DFT results

Task: estimate the r2SCAN+rVV10 with HSE06 band edges result for the Pb₂O₃(100) [P2₁/c]/Cu₃VSe₄(110) [P-43m] heterojunction.
Answer: valence offset (film less substrate) -1.37 eV and conduction offset (film less substrate) -1.08 eV

Q: What does r2SCAN give for Cr₃Si on top of Si(001), with interfacial As?
A: The interface energy is 1.75 J/m².

Q: What does r2SCAN give for NbB on top of Si(110)?
A: The interface energy is 1.32 J/m².

Q: What does r2SCAN+rVV10 give for Pnma SrCaSi(100) on I41/amd TbPO4(110)?
A: The work of separation is 0.77 J/m², the shortest distance across is 2.36 Å and the interface dipole is -0.85 eV.

Task: estimate the r2SCAN with HSE06 band edges result for Y2C on AlGaN2(000-1) (remark: this method failed its lab check).
Answer: electron barrier 1.61 eV and hole barrier 2.57 eV

Q: What does dielectric-dependent PBE0 give for a-Al₂Si₂O₇/1L MoS₂ (remark: a learned potential made the glass; this method failed its lab check)?
A: The theoretical insulator gap is 8.554 eV.

Task: estimate the HSE06 + spin-orbit coupling result for an In₀.₇₅Al₀.₂₅As₀.₅P₀.₅/In₀.₅Ga₀.₅As heterostructure (substrate: InP(001)).
Answer: electron barrier from the first layer into the second -0.387 eV, hole barrier from the first layer into the second -0.339 eV, theoretical first layer's gap 1.378 eV and theoretical second layer's gap 0.652 eV

Task: estimate the r2SCAN+rVV10 result for Bi₂O₃(10-1) [P2₁/c] with a Sr₂TiO₄(001) [I4/mmm] overlayer.
Answer: work of separation 0.68 J/m², shortest distance across 2.24 Å and interface dipole -1.44 eV

Task: estimate the r2SCAN result for crystalline TaZn on amorphous Al2O3 with 4.5 O/nm² between them (remark: a learned potential made the glass).
Answer: work function of the parted electrode 5.002 eV and unrelaxed work of separation 2.620 J/m²

Task: estimate the r2SCAN+rVV10 with HSE06 band edges result for P63/mcm Ti5Si3(10-10) on P42/mnm GeO2(100) (remark: this method failed a lab check: a barrier's change between two metals on one substrate).
Answer: electron barrier -0.13 eV and hole barrier 3.88 eV

Task: estimate the r2SCAN+rVV10 result for BN(0001) [P6₃/mmc] with a Mo₂N(001) [I4₁/amd] overlayer.
Answer: shortest distance across 2.37 Å and interface dipole 0.85 eV

Q: What does r2SCAN give for a-ZrO₂ with a Mo₃Sc metal gate (remark: a learned potential made the glass; this method failed a lab check: effective work function on HfO₂)?
A: The effective work function is 3.701 eV.

Task: estimate the r2SCAN with hybrid band edges result for a-Y₀.₆Ga₀.₄O₁.₅/Si (remark: a learned potential made the glass; this method failed its lab check).
Answer: electron barrier 1.019 eV and hole barrier 3.346 eV

Task: estimate the r2SCAN+rVV10 result for 1L PtSe₂ contacted by IrO₂(110).
Answer: unrelaxed work of separation 1.078 J/m², spacing 1.611 Å, work function of the contact 6.049 eV and change of vacuum level on adding the sheet -1.187 eV

Q: What does r2SCAN+rVV10 give for Pb(001) on an AlF₃(01−12) substrate?
A: The spacing is 2.05 Å.

Task: estimate the r2SCAN result for TaRu on top of ZnO(10-10).
Answer: interface energy -0.05 J/m²